DFT (PBE) run on TiMo₂C (I4/mmm, #139), wavelength: 450, thickness: 10 finished: smallest principal value of ħω_p = 3.95 eV, power reflection coefficient at 450 nm = 52 %, −ε′/ε″ (450 nm) = 0.00, lightness in CIE L*a*b* colour space = 76, CIELAB a* = 2, b* = -2
DFT (PBEsol) run on V2Pd (Fmmm), wavelength: 633, thickness: 10 finished: smallest principal value of ħω_p = 4.45 eV, power reflection coefficient at 633 nm = 63 %, −ε′/ε″ (633 nm) = 0.12, lightness in CIE L*a*b* colour space = 83, CIELAB a* = 2, b* = -1
DFT (PBE) run on Na3Be4As4 (P-6m2), wavelength: 1550, thickness: 10 finished: smallest principal value of ħω_p = 2.63 eV, width of the transparency window above the lowest plasmon = 0.98 eV, power reflection coefficient at 1550 nm = 89 %, −ε′/ε″ (1550 nm) = 5.43, lightness in CIE L*a*b* colour space = 59, CIELAB a* = -7
r²SCAN+rVV10 run on MgRhH₂ (P4/mmm, #123), wavelength: 633, thickness: 10 finished: smallest principal value of ħω_p = 3.54 eV, power reflection coefficient at 633 nm = 55 %, −ε′/ε″ (633 nm) = 0.17, lightness in CIE L*a*b* colour space = 69, CIELAB a* = 13, b* = 1
DFT (PBEsol) run on Li5Mg3Pd5Ge5 (R3m), wavelength: 532, thickness: 10 finished: smallest principal value of ħω_p = 4.98 eV, ratio of the second-largest to the largest principal plasma energy = 1, width of the transparency window above the lowest plasmon = 0.00 eV, power reflection coefficient at 532 nm = 68 %, −ε′/ε″ (532 nm) = 1.95, lightness in CIE L*a*b* colour space = 88
DFT (r2SCAN) run on MgBC (P6̄m2, #187) finished: smallest principal value of ħω_p = 7.67 eV, solar absorptivity of a planar surface = 12 %, −ε′/ε″ (633 nm) = 13.01, power reflection coefficient at 633 nm = 96 %, luminous transmittance in daylight (10 nm film) = 74 %, reflectivity difference ΔR between polarisations at λ = 633 nm = 2 points
DFT (r2SCAN) run on SrIn (Pm3̄m, #221) finished: smallest principal value of ħω_p = 5.68 eV, solar absorptivity of a planar surface = 33 %, −ε′/ε″ (633 nm) = 0.95, power reflection coefficient at 633 nm = 65 %, luminous transmittance T_lum at a film thickness of 10 nm = 38 %
r²SCAN+rVV10 run on Sc₂SCl₂ (P3̄m1, #164) finished: smallest principal value of ħω_p = 0.35 eV, solar absorptivity of a planar surface = 44 %, −ε′/ε″ (633 nm) = 0.00, power reflection coefficient at 633 nm = 49 %
DFT (r2SCAN) run on MgCuGe (P4/nmm) finished: smallest principal value of ħω_p = 4.82 eV, solar absorptivity of a planar surface = 40 %, −ε′/ε″ (532 nm) = 0.00, power reflection coefficient at 532 nm = 23 %, luminous transmittance in daylight (10 nm film) = 55 %, reflectivity difference ΔR between polarisations at λ = 532 nm = 19 points
DFT (PBEsol) run on Ca₂Pt₂Al (C2/c, #15), wavelength: 633, thickness: 10 finished: smallest principal value of ħω_p = 1.98 eV, power reflection coefficient at 633 nm = 57 %, −ε′/ε″ (633 nm) = 0.09, lightness in CIE L*a*b* colour space = 79, CIELAB a* = -2, b* = 8
DFT (r2SCAN) run on SrCu2Si (R-3m) finished: smallest principal value of ħω_p = 3.32 eV, solar absorptivity of a planar surface = 43 %, −ε′/ε″ (555 nm) = 0.73, power reflection coefficient at 555 nm = 61 %, luminous transmittance in daylight (10 nm film) = 42 %, reflectivity difference ΔR between polarisations at λ = 555 nm = 18 points
DFT (r2SCAN) run on IrI₃F₂ (C2/m, #12) finished: smallest principal value of ħω_p = 0.60 eV, solar absorptivity of a planar surface = 58 %, −ε′/ε″ (633 nm) = 0.00, power reflection coefficient at 633 nm = 41 %, luminous transmittance in daylight (10 nm film) = 62 %